Calculated properties

amorphous ternary oxide containing gallium and zinc in a mole ratio of 5 to 1, Ga atom (bonded to 4 O; to 5 O without the defect; 3.95 Å from the defect) at an O vacancy (charge 0; the missing O was bonded to 3 Ga and 1 Zn; nearest metals Ga at 1.4 Å, Ga at 1.8 Å, Zn at 2.6 Å, Ga at 2.8 Å and Ga at 3.5 Å) / LAK on r2SCAN geometries (remark: such values missed their lab check; a learned potential made the glass; includes a lasting rearrangement of the glass) / ⁷¹Ga quadrupolar coupling constant C_Q: 10.7 MHz
amorphous ternary oxide containing indium and gallium in a mole ratio of 1 to 2, Ga atom (bonded to 5 O; 3.02 Å from the defect) at an O vacancy (charge 0; the missing O was bonded to 3 Ga; nearest metals Ga at 1.5 Å, Ga at 1.5 Å, Ga at 2.4 Å, Ga at 3.0 Å and Ga at 3.0 Å) / r2SCAN meta-GGA (remark: such values missed their lab check; a learned potential made the glass) / ⁷¹Ga quadrupolar coupling constant C_Q: -6.9 MHz / quadrupole asymmetry parameter η: 0.10